When AgAl3 (space group Cmmm) is calculated with r2SCAN meta-GGA, the average DOS within approximately ±0.2 eV of the Fermi level is 0.336 states/eV per atom.

We ran DFT (PBE) on an atomically thin sheet of NbS2 and found that its average DOS within approximately ±0.2 eV of the Fermi level is 0.886 states/eV per atom and its average two-dimensional elastic modulus E2D is 87.54 N/m.